First-principles data

[PBEsol on HSE06 geometries] InGaZnO4 in P2/m, Mn on Ga's site, Ga and Zn ordered in rows, charge +1, spin 3/2, about Cs symmetry: net spin on all the Ga atoms = 0.03 electrons, net spin on all the In atoms = 0.01 electrons, net spin on all the Mn atoms = 2.64 electrons, net spin on all the O atoms = 0.30 electrons, net spin on all the Zn atoms = 0.01 electrons
[HSE06] wurtzite GaN in No. 186, V_N-V_Ga complex, q = -1, S = 1/2, approximately C1 symmetry: net spin on all the Ga atoms = -0.01 electrons, net spin on all the N atoms = 1.01 electrons
[DD-PBE0 on HSE06 geometries] β-Ga2O3 in C2/m, Mg on Ga's site, charge 0, spin 1/2, on the Ga site with 6 O at a mean 2.00 Å, about C1 symmetry: net spin on all the Ga atoms = -0.01 electrons, net spin on all the Mg atoms = 0.00 electrons, net spin on all the O atoms = 1.02 electrons